## diamond-cubic germanium, substitutional Mg atom, expt. lattice, Q = -1, spin state S = 1/2, point symmetry ≈ Cs
DD-PBE0 on HSE06 geometries results
remark: not fully relaxed; probably depends on the cell's size; sensitive to the k-mesh
net spin on all the Ge atoms: 0.94 electrons
net spin on all the Mg atoms: 0.06 electrons

## α-quartz silicon dioxide (P3221, no. 154), complex formed by interstitial Na and Ge incorporated on the Si sublattice, 0 charge state, S = 1/2, symmetry close to C1
DD-PBE0 on HSE06 geometries results
remark: this charge is never the stable one
net spin on all the Ge atoms: 0.53 electrons
net spin on all the Na atoms: 0.00 electrons
net spin on all the O atoms: 0.46 electrons
net spin on all the Si atoms: 0.01 electrons

## hexagonal lanthanum(III) oxide, complex formed by Si incorporated on the La sublattice and Ge incorporated on the La sublattice, +1 charge state, S = 1/2, symmetry close to C1
PBEsol on HSE06 geometries results
remark: this charge is never the stable one
net spin on all the Ge atoms: 0.44 electrons
net spin on all the La atoms: 0.05 electrons
net spin on all the O atoms: 0.51 electrons
net spin on all the Si atoms: 0.00 electrons

## monoclinic ZrO2 (P21/c), Ge on Zr's site next to N on O's site, charge 0, spin 1/2, on the O site with 3 Zr at a mean 2.09 Å, about C1 symmetry
r2SCAN on HSE06 geometries results
remark: this charge is never the stable one
net spin on all the Ge atoms: -0.01 electrons
net spin on all the N atoms: 0.89 electrons
net spin on all the O atoms: 0.14 electrons
net spin on all the Zr atoms: -0.02 electrons